intermetallic LaAg2In [Fm-3m, #225], (110) plane strained biaxially by +3% / SCAN / average DOS within approximately ±0.2 eV of the Fermi level: 0.381 states/eV per atom / average Fermi velocity: 6.258 10⁵ m/s / elastic strain energy: 10.01 meV per atom / mean in-plane stress σ∥ (positive = tensile): 2.454 GPa
BaMnSb2 [I4/mmm] / RPBE (remark: not the ground state; doubtful) / average DOS within approximately ±0.2 eV of the Fermi level: 0.745 states/eV per atom